r2SCAN molecular dynamics gives one impact of a neutral 35 eV Ar atom on silicon (100) (clean p(2×2) buckled-dimer starting surface, added chlorine coverage 10.2 nm⁻²) (incident along the normal, on a line that passes 1.55 Å from Cl 0.7 Å below the top and 1.81 Å from Cl 1.9 Å below the top, slab at 0 K) (remark: one trajectory, not a mean) a total kinetic energy of the atoms remaining at the end of the 702 fs trajectory of 6.06 eV, a ΔE_pot at end of run (702 fs) of 10.39 eV and an energy transferred to the surrounding solid, modelled by damping, over the full 702 fs trajectory of 17.02 eV.